Calculated properties

We ran transition-state theory on r2SCAN+rVV10 on the reaction Hf(OiPr)4 → C12H27HfO4* + H* (by C-H scission; Hf(OiPr)4 = tetraisopropoxohafnium) at a full inhibitor layer of acetic acid (bound by AcOH → C2H3O2* + ½ H2; 7.4 per nm²), less one molecule per cell, on clean (110) surface of tungsten (1.48 nm² slab cell, gas phase at 10 Pa) (remark: not checked against measurements; with estimated vibrations) and found that its Arrhenius activation energy for reaction from the adsorbed state (250 °C) is 2.15 eV, its log10 of the first-order pre-exponential factor for reaction of the adsorbed species in s⁻¹ at 250 °C is 9.6, its log10 of the first-order rate constant for reaction of the adsorbed species, in s⁻¹, at 250 °C is -11.0, its log10 of the reverse rate constant in s⁻¹ at 250 °C is 10.5 and its log10 of the reactive sticking coefficient at 250 °C is -24.7.
We ran transition-state theory on optB88-vdW//r2SCAN+rVV10 on the reaction [CH3S]* + MoCl5 → Cl* + [CH3S]MoCl4 at a full inhibitor layer of methanethiol (bound by MeSH → CH3S* + ½ H2; 7.8 per nm²) on clean (110) surface of molybdenum (1.54 nm² slab cell, gas phase at 10 Pa) (remark: not checked against measurements; each molecule is taken to wait as the bound ion; from a constrained structure, not a true saddle; the adsorbed precursor is ionized, so this holds only at about one per cell; with estimated vibrations) and found that its Arrhenius activation energy for reaction from the adsorbed state (400 °C) is 2.14 eV and its log10 of the first-order rate constant for reaction of the adsorbed species, in s⁻¹, at 400 °C is -4.1.
We ran transition-state theory on r2SCAN+rVV10 on the reaction O-H* + CoCp(CO)2 → O-Co(CO)2* + CpH (CoCp(CO)2 = dicarbonyl(cyclopentadienyl)cobalt) on OH-terminated amorphous Al2O3 (7.2 OH nm⁻²) (1.11 nm² slab cell, gas phase at 10 Pa) (remark: this method missed its lab check on sticking probabilities; includes a surface proton's move; one patch of a glass that a learned potential made; the slab has a lower form) and found that its Arrhenius activation energy for reaction from the adsorbed state (250 °C) is 1.39 eV, its log10 of the first-order pre-exponential factor for reaction of the adsorbed species in s⁻¹ at 250 °C is 12.9 and its log10 of the first-order rate constant for reaction of the adsorbed species, in s⁻¹, at 250 °C is -0.6.
We ran transition-state theory on r2SCAN+rVV10 on the reaction [C5H4N]* + Ru(EtCp)2 → EtCp* + [C5H4N]Ru(EtCp)* (Ru(EtCp)2 = bis(ethylcyclopentadienyl)ruthenium) at a full inhibitor layer of pyridine (bound by pyridine → C5H4N* + ½ H2; 4.5 per nm²), less one molecule per cell, on clean TiN(100) (1.78 nm² slab cell, gas phase at 10 Pa) (remark: not checked against measurements; a structure isn't fully relaxed; from a constrained structure, not a true saddle; its electronic state is in doubt; with estimated vibrations) and found that its Arrhenius activation energy for reaction from the adsorbed state (250 °C) is 5.95 eV, its log10 of the first-order pre-exponential factor for reaction of the adsorbed species in s⁻¹ at 250 °C is 13.5 and its log10 of the first-order rate constant for reaction of the adsorbed species, in s⁻¹, at 250 °C is -43.8.
We ran transition-state theory on ωB97M-V//r2SCAN+rVV10 on the reaction O-H* + Ru(tmm)(CO)3 → O-Ru(CO)3(tmm·H)* (Ru(tmm)(CO)3 = tricarbonyl(trimethylenemethane)ruthenium) at a full inhibitor layer of acetylacetone (enol) (bound by Hacac + OH* → C5H7O2* + H2O; 3.1 per nm²), less one molecule per cell, on OH-terminated amorphous Ta2O5 (4.7 OH nm⁻²) (1.27 nm² slab cell, gas phase at 10 Pa) (remark: not checked against measurements; one patch of a glass that a learned potential made; the slab has a lower form; with estimated vibrations) and found that its Arrhenius activation energy for reaction from the adsorbed state (250 °C) is 0.99 eV, its log10 of the first-order rate constant for reaction of the adsorbed species, in s⁻¹, at 250 °C is 2.6, its log10 of the reverse rate constant in s⁻¹ at 250 °C is 3.7 and its log₁₀ of the forward reaction rate per surface site (s⁻¹) at 250 °C, back reaction ignored is -3.4.
When the reaction [CO2]H* + RuO4 → [CO2]ORuO2(OH)* at a full inhibitor layer of HCOOH (bound by HCOOH + NH2* → CHO2* + NH3; 4.3 per nm²) on amorphous Si3N4 surface with 4.3 NH2 nm⁻² and 4.3 NH nm⁻² (1.16 nm² slab cell, gas phase at 10 Pa) is calculated with transition-state theory on r2SCAN+rVV10 (remark: not checked against measurements; its edge-sharing tetrahedra may be unusually reactive; one patch of a glass that a learned potential made; the slab has a lower form; with estimated vibrations), the Arrhenius activation energy for reaction from the adsorbed state (250 °C) is 0.58 eV, the log10 of the first-order pre-exponential factor for reaction of the adsorbed species in s⁻¹ at 250 °C is 11.1, the log10 of the first-order rate constant for reaction of the adsorbed species, in s⁻¹, at 250 °C is 5.5, the log10 of the reverse rate constant in s⁻¹ at 250 °C is -10.5 and the log10 of the reactive sticking coefficient at 250 °C is -5.8.
When the reaction [C6H17N2Si]* + Ru(PhEt)(Et-chd) → [C6H17N2Si]Ru(PhEt)* + Et-chd (Ru(PhEt)(Et-chd) = (1-ethyl-1,4-cyclohexadiene)(ethylbenzene)ruthenium) at a full inhibitor layer of bis(dimethylamino)dimethylsilane (bound by SiMe2(NMe2)2 → SiC6H17N2* + ½ H2; 1.9 per nm²) on clean (0001) surface of ruthenium (1.57 nm² slab cell, gas phase at 10 Pa) is calculated with transition-state theory on rev-vdW-DF2//r2SCAN+rVV10 (remark: not checked against measurements; from a constrained structure, not a true saddle; with estimated vibrations), the Arrhenius activation energy for reaction from the adsorbed state (250 °C) is 2.88 eV, the log10 of the first-order rate constant for reaction of the adsorbed species, in s⁻¹, at 250 °C is -12.7, the log10 of the reverse rate constant in s⁻¹ at 250 °C is 1.8 and the log10 of the reactive sticking coefficient at 250 °C is -26.3.
When the reaction Mo(CO)6 → Mo(CO)5* + CO* on bare cubic TaN(100), distorted (1.54 nm² slab cell, gas phase at 10 Pa) is calculated with transition-state theory on rev-vdW-DF2//r2SCAN+rVV10 (remark: this method missed its lab check on sticking probabilities; a structure isn't fully relaxed; its electronic state is in doubt; the ideal slab's distortion is peculiar to this cell; the saddle may be that of another motion), the Arrhenius activation energy for reaction from the adsorbed state (250 °C) is 0.61 eV, the log10 of the first-order rate constant for reaction of the adsorbed species, in s⁻¹, at 250 °C is 7.6, the log10 of the reverse rate constant in s⁻¹ at 250 °C is 11.0 and the log₁₀ of the forward reaction rate per surface site (s⁻¹) at 250 °C, back reaction ignored is 4.2.
When the reaction O-[C5H13O2Si]* + Hf(MeCp)2Me(OMe) → O-Hf(MeCp)2(OMe)* + [C5H13O2Si]Me (Hf(MeCp)2Me(OMe) = methoxo(methyl)bis(methylcyclopentadienyl)hafnium) at a full inhibitor layer of trimethoxy(propyl)silane (bound by Si(nPr)(OMe)3 + H* → SiC5H13O2* + CH4O; 2.8 per nm²) on OH-terminated amorphous SiO2 (4.1 OH nm⁻²) (1.45 nm² slab cell, gas phase at 10 Pa) is calculated with transition-state theory on optB88-vdW//r2SCAN+rVV10 (remark: not checked against measurements; from a constrained structure, not a true saddle; one patch of a glass that a learned potential made; the slab has a lower form; with estimated vibrations), the Arrhenius activation energy for reaction from the adsorbed state (250 °C) is 3.88 eV, the log10 of the first-order rate constant for reaction of the adsorbed species, in s⁻¹, at 250 °C is -26.2 and the log10 of the reactive sticking coefficient at 250 °C is -36.5.
When the reaction MoO2(acac)2 → MoO2(acac)* + acac* (MoO2(acac)2 = bis(acetylacetonato)dioxomolybdenum) on a-WO3 surface (4.1 OH nm⁻²) representing the native oxide of tungsten (1.46 nm² slab cell, gas phase at 10 Pa) is calculated with transition-state theory on optB88-vdW//r2SCAN+rVV10 (remark: r2SCAN+rVV10 missed its lab check on sticking probabilities; from a constrained structure, not a true saddle; one patch of a glass that a learned potential made; with estimated vibrations), the Arrhenius activation energy for reaction from the adsorbed state (250 °C) is 1.73 eV, the log10 of the first-order rate constant for reaction of the adsorbed species, in s⁻¹, at 250 °C is -5.6, the log10 of the reverse rate constant in s⁻¹ at 250 °C is -8.6 and the log10 of the reactive sticking coefficient at 250 °C is -10.0.
We ran transition-state theory on optB88-vdW//r2SCAN+rVV10 on the reaction RuO4 → RuO3* + O* at a full inhibitor layer of trichloro(propyl)silane (bound by Si(nPr)Cl3 → SiC3H7Cl2* + Cl*; 2.0 per nm²) on clean (111) surface of copper (1.48 nm² slab cell, gas phase at 10 Pa) (remark: not checked against measurements; from a constrained structure, not a true saddle; the inhibitors move aside, over an unknown barrier; the rate leaves out the wait in a deeper state, so may be far too fast; the top may be a constrained point on the way into the layer; with estimated vibrations) and found that its Arrhenius activation energy for reaction from the adsorbed state (250 °C) is 0.32 eV, its log10 of the first-order rate constant for reaction of the adsorbed species, in s⁻¹, at 250 °C is 9.0, its log10 of the reverse rate constant in s⁻¹ at 250 °C is -15.7 and its log10 of the reactive sticking coefficient at 250 °C is -0.9.
We ran transition-state theory on rev-vdW-DF2//r2SCAN+rVV10 on the reaction [C6H6N]* + MoCl5 → Cl* + [C6H6N]MoCl4 at a full inhibitor layer of aniline (bound by aniline + OH* → C6H6N* + H2O; 2.7 per nm²), less one molecule per cell, on amorphous TiO2 with 4.1 OH per nm² (1.46 nm² cell, gas at 10 Pa) (remark: not checked against measurements; from a constrained structure, not a true saddle; one patch of a glass that a learned potential made; the products lie above the transition state; with estimated vibrations) and found that its Arrhenius activation energy for reaction from the adsorbed state (400 °C) is 0.16 eV, its log10 of the first-order rate constant for reaction of the adsorbed species, in s⁻¹, at 400 °C is 12.0 and its log10 of the reactive sticking coefficient at 400 °C is 0.0.
We ran transition-state theory on optB88-vdW//r2SCAN+rVV10 on the reaction [C11H19O2]* + HfCl4 → Cl* + [C11H19O2]HfCl3* at a full inhibitor layer of 2,2,6,6-tetramethyl-3,5-heptanedione (enol) (bound by Hthd + OH* → C11H19O2* + H2O; 1.7 per nm²) on OH-terminated amorphous HfO2 (6.7 OH nm⁻²) (1.19 nm² slab cell, gas phase at 10 Pa) (remark: not checked against measurements; an unconfirmed saddle; one patch of a glass that a learned potential made; with estimated vibrations) and found that its Arrhenius activation energy for reaction from the adsorbed state (250 °C) is 0.41 eV, its log10 of the first-order rate constant for reaction of the adsorbed species, in s⁻¹, at 250 °C is 7.5 and its log₁₀ of the forward reaction rate per surface site (s⁻¹) at 250 °C, back reaction ignored is -0.3.
When the reaction HfCl4 → HfCl3* + Cl* (with further changes of bonds) on NiSi(010) (bare, space group Pnma, shortest axis b) (1.13 nm² slab cell, gas phase at 10 Pa) is calculated with transition-state theory on optB88-vdW//r2SCAN+rVV10 (remark: r2SCAN+rVV10 missed its lab check on sticking probabilities; includes a rearrangement of the surface; the slab has a lower form), the Arrhenius activation energy for reaction from the adsorbed state (250 °C) is 0.36 eV, the log10 of the first-order rate constant for reaction of the adsorbed species, in s⁻¹, at 250 °C is 9.8 and the log₁₀ of the forward reaction rate per surface site (s⁻¹) at 250 °C, back reaction ignored is 4.1.
We ran transition-state theory on rev-vdW-DF2//r2SCAN+rVV10 on the reaction RuCp2 → Ru(C5H5)* + C5H5* (RuCp2 = bis(cyclopentadienyl)ruthenium) on bare Pt(111) (1.07 nm² cell, gas at 10 Pa) (remark: this method missed its lab check on sticking probabilities; a higher saddle may lie on the way; crowded by its periodic images; its electronic state is in doubt; the adsorbed molecule has a nearly broken bond) and found that its Arrhenius activation energy for reaction from the adsorbed state (250 °C) is 0.22 eV and its log10 of the first-order rate constant for reaction of the adsorbed species, in s⁻¹, at 250 °C is 11.6.
When the reaction [C4H9O3P]H* + Hf(NMe2)4 → [C4H9O3P]Hf(NMe2)3* + HNMe2 (Hf(NMe2)4 = tetrakis(dimethylamido)hafnium) at a full inhibitor layer of butylphosphonic acid (bound by BuPO3H2 + H* → PC4H10O3* + H2; 5.1 per nm²) on silicon (100) surface, 2×1 dimer reconstruction, with one hydrogen atom on each dimer atom (1.18 nm² slab cell, gas phase at 10 Pa) is calculated with transition-state theory on r2SCAN+rVV10 (remark: not checked against measurements; from a constrained structure, not a true saddle; with estimated vibrations), the Arrhenius activation energy for reaction from the adsorbed state (250 °C) is 4.27 eV, the log10 of the first-order pre-exponential factor for reaction of the adsorbed species in s⁻¹ at 250 °C is 9.9, the log10 of the first-order rate constant for reaction of the adsorbed species, in s⁻¹, at 250 °C is -31.2 and the log10 of the reactive sticking coefficient at 250 °C is -43.2.
When the reaction N-H* + MoCl5 → N-MoCl4* + HCl at a full inhibitor layer of (dimethylamino)trimethylsilane (bound by SiMe3(NMe2) + H* → SiC3H9* + C2H7N; 2.5 per nm²) on amorphous Si2N2O functionalized with NH2 at 1.7/nm², OH at 3.4/nm² and NH at 3.4/nm² (1.18 nm² slab cell, gas phase at 10 Pa) is calculated with transition-state theory on optB88-vdW//r2SCAN+rVV10 (remark: not checked against measurements; its edge-sharing tetrahedra may be unusually reactive; one patch of a glass that a learned potential made; the slab has a lower form; with estimated vibrations), the Arrhenius activation energy for reaction from the adsorbed state (400 °C) is 0.64 eV, the log10 of the first-order rate constant for reaction of the adsorbed species, in s⁻¹, at 400 °C is 4.8 and the log10 of the reactive sticking coefficient at 400 °C is -7.2.
When the reaction O-H* + Hf(NO3)4 → O-Hf(NO3)3* + HNO3 on hydroxylated monoclinic ZrO2(-111) facet bearing 4.5 bridging OH groups per square nanometer (1.33 nm² slab cell, gas phase at 10 Pa) is calculated with transition-state theory on HSE06-D3(BJ)//r2SCAN+rVV10 (remark: r2SCAN+rVV10 missed its lab check on sticking probabilities; a higher saddle may lie on the way; a lower path may exist; includes a rearrangement of the surface; the adsorbed molecule has a nearly broken bond; the saddle may be that of another motion), the Arrhenius activation energy for reaction from the adsorbed state (250 °C) is 1.78 eV and the log10 of the first-order rate constant for reaction of the adsorbed species, in s⁻¹, at 250 °C is -3.9.